## HfMoO4(TeO3) in P-1
r2SCAN+D4 results
calculated band gap of the free-standing monolayer: 4.32 eV

## LiSO3F in C2/m, No. 12
r2SCAN+rVV10 results
calculated band gap of the free-standing monolayer: 7.07 eV

## AlSBr in P3m1
r2SCAN+rVV10 results
calculated band gap of the free-standing monolayer: 2.92 eV

## ScO(OH) in Cmc21, No. 36
r2SCAN+rVV10 results
calculated band gap of the free-standing monolayer: 4.73 eV